Computed values

When Ba3Lu4O9 [R32] is calculated with r²SCAN, the bulk modulus is 118 GPa.
We ran r²SCAN on Hf3C2S [P6_3/mmc] and found that its bulk modulus is 199 GPa.
We ran r2SCAN+rVV10 on InAlTe3 [Cc] and found that its bulk modulus is 26 GPa.
We ran r²SCAN on Y2FeC2 [C2/m] and found that its bulk modulus is 100 GPa.
When titanium arsenide (TiAs) [P6_3/mmc] is calculated with r²SCAN, the bulk modulus is 127 GPa.
When CaAs2P [P-1] is calculated with r²SCAN, the bulk modulus is 46 GPa.
When La2ZrO5 [Pnma] is calculated with r²SCAN, the bulk modulus is 120 GPa.
We ran r²SCAN on C49 zirconium disilicide and found that its bulk modulus is 130 GPa.
When TcCoIn [I4mm] is calculated with r²SCAN, the bulk modulus is 175 GPa.
We ran r²SCAN on La8Ir5Ag [I-4] and found that its bulk modulus is 65 GPa.
When FeCo4Ni7 [P-1] is calculated with r²SCAN, the bulk modulus is 215 GPa.
We ran r²SCAN on Ti6AlSn [P-6m2] and found that its bulk modulus is 124 GPa.